Computed values

At the r²SCAN+rVV10 level, the etch step (*O)3SiF + CHF3(g) → (*O)2SiF2 + *OCHF2 (CHF3 breaking the Si-O back bond) on amorphous SiO2 surface bearing 4.1 OH per square nanometer (Si center, neighbors before reaction F (1.58 Å), O (1.60 Å), O (1.61 Å) and O (1.63 Å), scission of the 1.63 Å bond, 1.45 nm² cell) (remark: not checked against measurements; one patch of a glass that a learned potential made; one site of one small amorphous model; the reference surface relaxed to a lower form; the surface is metastable, as it has a lower form) shows an adsorption energy ΔE_ads of the unreacted species (more negative = more strongly bound) of -0.40 eV and a product energy relative to the separated reactants of -1.47 eV.

According to rev-vdW-DF2//r²SCAN+rVV10, the reaction AlCl3(g) → AlCl2* + Cl* (dissociative adsorption; AlCl2 goes to the C atom and Cl to the Si atom) at an atom of a step's edge and the lower terrace's nearest (bare C and bare Si) on otherwise H-covered 4H-SiC(0001) with bilayer steps (2.62 nm² cell) (remark: not checked against measurements) has an E_ads of the unreacted molecule (negative = bound) of -3.59 eV.

According to HSE06-D3(BJ)//r²SCAN+rVV10, the ligand transfer F* + SnCl4 → Cl* + SnFCl3, which hands Cl to a top Hf atom (originally bonded to 5 F and 1 O) on amorphous HfO2 with 6.7×10¹⁴ F atoms/cm² (surface unit cell of 1.19 nm²) (remark: not checked against measurements; one patch of a glass that a learned potential made; the surface is metastable, as it has a lower form) has an adsorption energy E_ads prior to reaction, with negative values for exothermic adsorption of -1.27 eV, an energy change of reaction, separated reactants to products after desorption of 0.57 eV, a reaction energy before product desorption, relative to the separated reactants of -0.60 eV and a desorption energy of the product molecule of 1.17 eV.

At the rev-vdW-DF2//r²SCAN+rVV10 level, the etch step (*Ge)3GeH + HF(g) → (*Ge)3GeF + H2(g) (HF replacing H) on slab of Ge(111) whose top-layer atoms are each capped with one H (1.25 nm² supercell) (remark: not checked against measurements) shows an adsorption energy ΔE_ads of the unreacted species (more negative = more strongly bound) of -0.15 eV, a ΣE(isolated products) − ΣE(isolated reactants) of -0.42 eV, an energy of the adsorbed products relative to the separated reactants of -0.47 eV and a desorption energy E_des of the volatile product of 0.05 eV.

At the HSE06-D3(BJ)//r²SCAN+rVV10 with a ωB97M-V cluster correction level, the etch step (*Ge)2(*GeH)SiH + H2O(g) → (*Ge)(*GeH)SiH(OH) + *GeH (H2O breaking the Si-Ge back bond) on Si0.5Ge0.5(100)-(2×1), with one H on each dimer atom (at the Si that starts bonded to H at 1.49, Ge at 2.38, Ge at 2.39 and Ge at 2.45 Å, whose 2.39 Å bond breaks, 1.22 nm² cell) (remark: not checked against measurements; one random arrangement of the alloy) shows an adsorption energy ΔE_ads of the unreacted species (more negative = more strongly bound) of -0.24 eV and a product energy relative to the separated reactants of -0.05 eV.

According to RPBE//r²SCAN+rVV10, the etch step (*Si)CF3 + HF(g) → *SiF + CHF3(g) (HF breaking the last C-Si back bond; once the site has reacted with 2 F2; C in place of the reacting Si atom) on (2×1)-reconstructed Si(100) surface with each dimer atom capped by a single F (1.18 nm² supercell) (remark: not checked against measurements) has an adsorption energy ΔE_ads of the unreacted species (more negative = more strongly bound) of 0.12 eV.

According to RPBE//r²SCAN+rVV10, the etch step *AsH + HCl(g) → Cl (on 2 Ga) + *AsH-H (HCl splitting its H-Cl bond) on GaAs(100)-(2×2), ending in As dimers with one H each (surface unit cell of 1.28 nm²) (remark: not checked against measurements) has an adsorption energy E_ads prior to reaction, with negative values for exothermic adsorption of 0.06 eV and a reaction energy relative to the separated reactants of -0.37 eV.

At the r²SCAN+rVV10 level, the reaction O-H* + Hf(NEtMe)4 → O-Hf(NEtMe)3* + HNEtMe (first ligand exchange) on hydroxylated α-Al2O3(0001), with 5.1 terminal OH and 5.1 bridging OH per nm² (surface cell area 1.37 nm²) (remark: not checked against measurements) shows an E_ads of the unreacted molecule (negative = bound) of -0.97 eV, an energy change on going from the separated reactants to the separated products of -1.45 eV, a best-site reaction energy including product desorption, from separated reactants to separated products (best of the sites found) of -1.53 eV, a reaction energy ΔE, separated reactants → adsorbed products (before desorption) of -1.96 eV and a desorption energy E_des (gaseous product) of 0.51 eV.

At the r²SCAN+rVV10 level, the reaction SiH4(g) → SiH3* + H* (dissociative adsorption; SiH3 goes to the Sn atom and H to the Ge atom) at the two atoms of one dimer (bare Ge and bare Sn) on bare Ge(001)-2×1 surface (surface cell area 2.56 nm²) (remark: not checked against measurements) shows an E_ads of the unreacted molecule (negative = bound) of -0.34 eV and a reaction energy relative to the separated reactants, product at the best site found of -1.21 eV.

According to RPBE//r²SCAN+rVV10, the reaction O-Si(SiCl3)Cl2* + H2O → O-Si(SiCl3)Cl(OH)* + HCl (co-reactant's ligand exchange; following O-H* + Si2Cl6 → O-Si(SiCl3)Cl2* + HCl; the grafted Si is bonded to one O of the surface; SiCl3 = trichlorosilyl) on amorphous InGaZnO4 with 6.9 OH groups per square nanometer (surface cell area 1.16 nm²) (remark: not checked against measurements; one patch of a glass that a learned potential made) has an E_ads of the unreacted molecule (negative = bound) of -0.09 eV, an energy change on going from the separated reactants to the separated products of 0.01 eV, a best-site reaction energy including product desorption, from separated reactants to separated products (best of the sites found) of -0.31 eV, a reaction energy ΔE, separated reactants → adsorbed products (before desorption) of -0.01 eV and a desorption energy E_des (gaseous product) of 0.02 eV.

At the ωB97M-V//r²SCAN+rVV10 level, the reaction H(g) + H* → H2(g) (abstraction by a radical) at a surface N adatom on H-covered GaN(0001)-2×2 with N adatoms (1.05 nm² cell) (remark: not checked against measurements) shows an E_ads of the unreacted molecule (negative = bound) of 0.08 eV, an energy change on going from the separated reactants to the separated products of 0.44 eV, a reaction energy ΔE, separated reactants → adsorbed products (before desorption) of 0.38 eV and a desorption energy E_des (gaseous product) of 0.05 eV.

According to rev-vdW-DF2//r²SCAN+rVV10, the reaction Ga(CH3)3(g) → Ga(CH3)2* + CH3* (dissociative adsorption; Ga(CH3)2 goes to the P atom and CH3 to the In atom) at the two atoms of one dimer (bare In and bare P) on clean InP(001)-2×4 with mixed dimers (2.77 nm² cell) (remark: not checked against measurements) has an E_ads of the unreacted molecule (negative = bound) of -0.71 eV and a reaction energy from separated reactants to product of -1.00 eV.

At the rev-vdW-DF2//r²SCAN+rVV10 level, the ligand transfer F* + TiCl4 → Cl* + TiFCl3, which hands Cl to a top Zr atom (originally bonded to 5 F and 3 O) on ZrO2(-111) (monoclinic, fluorinated surface, 18.0 F/nm²) (surface unit cell of 1.33 nm²) (remark: not checked against measurements; the starting site has a lower form; the surface is metastable, as it has a lower form) shows an adsorption energy E_ads prior to reaction, with negative values for exothermic adsorption of -0.51 eV, a reaction energy before product desorption, relative to the separated reactants of -0.17 eV and a reaction energy ΔE = E(separated products) − E(separated reactants), lowest-energy surface structure found of 0.19 eV.

According to ωB97M-V//r²SCAN+rVV10, the ligand transfer F* + HCl → Cl* + HF, which hands Cl to a top Si atom (originally bonded to 3 N and 1 F) on β-phase Si3N4(0001) with surface densities of 6.0 nm⁻² for fluorine and 6.0 nm⁻² for NH (surface unit cell of 1.50 nm²) (remark: not checked against measurements) has an adsorption energy E_ads prior to reaction, with negative values for exothermic adsorption of -0.25 eV, an energy change of reaction, separated reactants to products after desorption of 0.60 eV, a reaction energy before product desorption, relative to the separated reactants of 0.38 eV and a desorption energy of the product molecule of 0.22 eV.

According to r²SCAN+rVV10, the ligand transfer F* + CCl4 → Cl* + CFCl3, which hands Cl to a top Zn atom (originally bonded to 4 F and 1 O) on F-terminated wurtzite ZnO(10-10) with 11.9 F/nm² (surface unit cell of 1.34 nm²) (remark: not checked against measurements; the surface is metastable, as it has a lower form) has an adsorption energy E_ads prior to reaction, with negative values for exothermic adsorption of -0.52 eV, a reaction energy before product desorption, relative to the separated reactants of -0.70 eV and a reaction energy ΔE = E(separated products) − E(separated reactants), lowest-energy surface structure found of -0.84 eV.

At the RPBE//r²SCAN+rVV10 level, the etch step CH3Cl(g) → CH3 (on 1 Pd) + Cl (on 3 Pd) (CH3Cl breaking its C-Cl bond) on clean Pd(111) slab (surface unit cell of 1.05 nm²) (remark: not checked against measurements; its electronic state is in doubt) shows an adsorption energy E_ads prior to reaction, with negative values for exothermic adsorption of 0.15 eV and a reaction energy relative to the separated reactants of -0.29 eV.